CH$_3$CH$_2$C(O)CHCCHCHCH* + O* -> CH$_3$CHC(O)CHCCHCHCH* + OH* on Ru (0001) by harmonic transition-state theory on optB88-vdW//rev-vdW-DF2 (remark: the same calculation in rev-vdW-DF2 missed its lab check on barriers; the barrier may be too low, as DFT didn't follow the whole path) → log10 of the forward rate constant in s⁻¹ (200 °C, per site at unit coverages) 2.0, log10 of the forward rate constant in s⁻¹ (300 °C, per site at unit coverages) 3.9, log10 of the forward rate constant in s⁻¹ (400 °C, per site at unit coverages) 5.2, log10 of the backward rate constant in s⁻¹ (300 °C, per site at unit coverages) 5.7
the reaction MoO(OH)* + H* → MoO* + H2O* on Mo(321) by harmonic transition-state theory on rev-vdW-DF2 (remark: this method missed its lab check on barriers; only an estimate, as no saddle converged) → log10 of the forward rate constant in s⁻¹ (200 °C, per site at unit coverages) -2.3, log10 of the forward rate constant in s⁻¹ (300 °C, per site at unit coverages) 0.4, log10 of the forward rate constant in s⁻¹ (400 °C, per site at unit coverages) 2.2, log10 of the backward rate constant in s⁻¹ (300 °C, per site at unit coverages) 11.2